First-principles data

Task: estimate the PBEsol result for FePtPdNi (Pmmm).
Answer: computed band-gap energy 0.00 eV

Task: estimate the PBE0+D3(BJ) result for tetragonal ordered SrZr0.5Ti0.5O3 (P4/mmm, No. 123) (2/2 superlattice).
Answer: computed band-gap energy 4.06 eV

Task: estimate the PBEsol result for monoclinic ScVAlAs (Pm, No. 6).
Answer: computed band-gap energy 0.00 eV

Task: estimate the LDA (VWN) result for an isolated sheet of WSeTe (180°-twisted bilayer, Te-on-W stacking).
Answer: computed band-gap energy 0.84 eV

Task: estimate the HSE06@PBE result for an isolated sheet of platinum diselenide (bilayer, 0° twist, Se atop Se).
Answer: computed band-gap energy 1.35 eV

Q: What does PBEsol give for MoCrAlC (P63mc)?
A: The computed band-gap energy is 0.00 eV.

Q: What does PBE give for rhombohedral ordered Na0.5Li0.5Ta0.5Nb0.5O3 (R3, No. 146) (1/1 superlattice)?
A: The computed band-gap energy is 3.28 eV.

Q: What does LAK give for trigonal MnSnNP (P3m1, No. 156)?
A: The computed band-gap energy is 0.00 eV.

Q: What does HSE06@PBE give for rhombohedral HfSn3S8 (R-3m, No. 166)?
A: The computed band-gap energy is 1.58 eV.

Task: estimate the HSEsol result for half-Heusler lanthanum platinum bismuthide.
Answer: computed band-gap energy 0.00 eV

Task: estimate the HSE06@PBE result for monoclinic ordered In0.25Ga0.25Al0.5N (Pm, No. 6) (1/1 superlattice).
Answer: computed band-gap energy 2.72 eV

Q: What does optB86b-vdW give for PdRuCo8 (P2/c) (2 + 2 superlattice)?
A: The computed band-gap energy is 0.00 eV.

Q: What does PBE+U give for tetragonal Ba2CuO2Te (P4/mmm, No. 123)?
A: The computed band-gap energy is 0.00 eV.

Q: What does PBEsol give for an isolated sheet of GeBiSbS4 (bilayer, 0° twist, S atop S)?
A: The computed band-gap energy is 0.00 eV.

Task: estimate the PBE result for MnP-type nickel germanide.
Answer: computed band-gap energy 0.00 eV

Q: What does PBEsol give for monoclinic ordered GeS0.5Te0.25Se0.25 (Pm, No. 6) (1/1 superlattice) (remark: doubtful: the gap is so narrow that the bands may be crossed or inverted)?
A: The computed band-gap energy is 0.11 eV.

Q: What does PBE give for 2H-barium manganite (P6_3/mmc, No. 194) (remark: not the ground state)?
A: The computed band-gap energy is 0.32 eV.

Q: What does PBEsol give for tetragonal PbTiO3 (P4mm) (remark: doubtful: it relaxed to a cell whose proportions differ from the given one's by over 8%)?
A: The computed band-gap energy is 1.59 eV.

Q: What does PW91 give for an isolated sheet of ordered AlSe0.5S0.5 (bilayer, 0° twist, Se at the hollow site)?
A: The computed band-gap energy is 1.73 eV.

Q: What does HSE06 give for an isolated sheet of VPO3 (two stacked monolayers, same orientation, oxygen above deeper-lying oxygen) (remark: doubtful: the cells may be in different spin or electronic states, so their differences needn't come from the stated change)?
A: The computed band-gap energy is 2.96 eV.

Q: What does PBE+D3(BJ) give for a sheet of CdSc2Se4?
A: The computed band-gap energy is 1.31 eV.

Q: What does optB88-vdW give for an isolated sheet of tantalum disulfide (180°-twisted bilayer, S-on-Ta stacking)?
A: The computed band-gap energy is 0.00 eV.

Q: What does r²SCAN+rVV10 give for an isolated sheet of SbGaSe2S?
A: The computed band-gap energy is 0.82 eV.

Q: What does HSEsol give for tetragonal CsSc2CAs (P4mm, No. 99)?
A: The computed band-gap energy is 1.60 eV.

Task: estimate the r²SCAN+rVV10 result for an isolated sheet of SnSTe (parallel bilayer, Te-on-Sn stacking).
Answer: computed band-gap energy 0.00 eV

Q: What does HSEsol give for an isolated sheet of indium sulfide (180°-twisted bilayer, S-on-In stacking)?
A: The computed band-gap energy is 1.57 eV.

Q: What does HSE03 give for an isolated sheet of Sb2SSeTe?
A: The computed band-gap energy is 1.15 eV.

Q: What does LDA give for an isolated sheet of MoSSe?
A: The computed band-gap energy is 1.68 eV.

Q: What does RPBE give for MoWSSe3 (P3m1) (1 + 1 superlattice)?
A: The computed band-gap energy is 0.74 eV.

Task: estimate the HSE06 result for trigonal Zn2PBr (P3m1, No. 156).
Answer: computed band-gap energy 0.73 eV

Task: estimate the r2SCAN result for tetragonal Ba2TaSnO6 (P4/mmm, No. 123) (1/1 superlattice).
Answer: computed band-gap energy 0.00 eV

Task: estimate the LDA (VWN) result for an isolated sheet of indium(III) telluride (parallel bilayer, Te-on-In stacking).
Answer: computed band-gap energy 0.00 eV